Simulation summary

Ti2S3Se (space group P3m1, No. 156)
functional: PBE+D3(BJ)
remark: doubtful
density of states within about 0.2 eV of the Fermi level: 0.302 states/eV per atom

LaCo3B4O12 (space group R32, No. 155)
functional: SevenNet-0 (machine-learned potential)
lowest optical phonon at the zone centre (negative if imaginary): 11.76 cm⁻¹

Sn3Ge3N8 (space group Imm2, No. 44)
functional: PET-OMat-S+D3(BJ) (machine-learned potential)
lowest optical phonon at the zone centre (negative if imaginary): 108.3 cm⁻¹

aluminium antimonide (space group F-43m, No. 216)
functional: GW (G0W0 from PBE)
calculated band gap: 1.65 eV
measured: band gap = 1.65 eV (zincblende)

Ag3CuNi2Sn2 (space group P-4m2, No. 115), -0.8% uniaxial deformation along [100]
functional: SevenNet-l3i5 (machine-learned potential)
energy relative to the unstrained cell: 0.178 meV/atom
uniaxial stress, positive in tension: -0.436 GPa

Na2Mn2AsP (space group P4mm)
functional: PBEsol
remark: not the ground state
formation energy: -0.37 eV per atom

TaMoPt2Se8 (space group P-6m2), -1.6% uniaxial strain along [1-100]
functional: LDA
density of states within about 0.4 eV of the Fermi level: 0.535 states/eV per atom

LaAsSe3 (space group P21/m, No. 11)
functional: PBE
density: 5.730 g/cm³
mean distance to the nearest neighbour: 2.547 Å
lattice constant a: 5.651 Å
lattice constant b: 6.814 Å
lattice constant c: 7.033 Å
β of the conventional cell: 105.3 °